Simulation summary

## rhombohedral Zn₂WGeO₆ in R3
SevenNet-l3i5 (machine-learned potential) results
bulk modulus B: 96 GPa

## cubic FeIr₃ in Pm3̄m
PET-OMat-S (machine-learned potential) results
remark: not the ground state
bulk modulus B: 149 GPa

## TaRu3 in Pm-3m
PW91 results
bulk modulus B: 287 GPa

## wurtzite AlAs in P6₃mc
PBEsol results
bulk modulus B: 72 GPa
experiment: AlAs (zincblende, F-43m): bulk modulus = 77 GPa

## SnGe in P63mc
GFN1-xTB (tight binding) results
bulk modulus B: 65 GPa

## rhombohedral CoAg₂Al in R3̄m
PET-OMat-S (machine-learned potential) results
bulk modulus B: 112 GPa

## YAlN2 in C2/m
PET-MAD-S 1.6 (machine-learned potential) results
bulk modulus B: 134 GPa

## LaYAl2O6 in P4/mmm
PBEsol results
bulk modulus B: 210 GPa

## monoclinic Zr₂NbAl₉ in C2/m
MACE-MPA-0 (machine-learned potential) results
bulk modulus B: 124 GPa

## tetragonal Ta₂O₅ in I4/mmm
PBEsol results
bulk modulus B: 158 GPa

## fluorite-type PtAl2 in Fm-3m
AM05 results
bulk modulus B: 140 GPa

## orthorhombic Ga₂AlPSb₂ in Imm2
PET-OMat-S (machine-learned potential) results
bulk modulus B: 53 GPa